formula & case & functional & remark & result \\
\hline
low quartz (silicon(IV) oxide) & Zr–B complex (Zr_Si–B_Si), charge -1 & r2SCAN meta-GGA & such values missed their lab check & initial-state O 1s binding-energy shift from the perfect crystal (one atom 0.7 Å from the defect's centre) -2.15 eV; initial-state O 1s binding-energy shift from the perfect crystal (one atom 2.0 Å from the defect's centre) -1.84 eV; initial-state O 1s binding-energy shift from the perfect crystal (one atom 2.5 Å from the defect's centre) -1.95 eV; initial-state O 1s binding-energy shift from the perfect crystal (one atom 2.6 Å from the defect's centre, the lower in value of 2 sorts there) -1.92 eV; initial-state O 1s binding-energy shift from the perfect crystal (one atom 2.6 Å from the defect's centre, the higher in value of 2 sorts there) -1.35 eV; initial-state O 1s binding-energy shift from the perfect crystal (one atom 2.9 Å from the defect's centre) -1.36 eV \\
baddeleyite-type hafnium(IV) oxide & N interstitial defect, charge -1, on the O site with 3 Hf at 2.04 to 2.14 Å & r2SCAN meta-GGA & such values missed their lab check & initial-state O 1s binding-energy shift from the perfect crystal (one atom 3.1 Å from the defect's centre) -0.20 eV; initial-state O 1s binding-energy shift from the perfect crystal (one atom 3.2 Å from the defect's centre) -0.12 eV; initial-state O 1s binding-energy shift from the perfect crystal (one atom 3.3 Å from the defect's centre) -0.20 eV; initial-state O 1s binding-energy shift from the perfect crystal (one atom 3.5 Å from the defect's centre) -0.38 eV; initial-state O 1s binding-energy shift from the perfect crystal (one atom 3.6 Å from the defect's centre) -0.30 eV; initial-state O 1s binding-energy shift from the perfect crystal (one atom 4.3 Å from the defect's centre) -0.32 eV \\